Calculations on the band of the bend of OH bonded to Si (2 modes per cell) at the reacting site after the step O-MoCl4* + H2O → O-MoCl3(OH)* + HCl (earlier: MoCl5 binds at O-H and loses Cl as HCl) on OH-terminated α-cristobalite SiO2(101) with 4.9 single Si-OH groups per nm² (A_cell = 1.6 nm²) with r²SCAN+rVV10 (remark: such values missed their lab check in r2SCAN+rVV10; the product may have lower forms) yield an intensity-weighted band center in the harmonic approximation of 1007 cm⁻¹. Calculations on B on Si's site next to Pt on Si's site in diamond cubic Si (Fd-3m) (charge +1, C3v symmetry, local vibrational mode: the only one, 2-fold degenerate) with HSE06 at r²SCAN's lattice yield a harmonic vibrational frequency (64-site supercell, single k-point) of 617 cm⁻¹.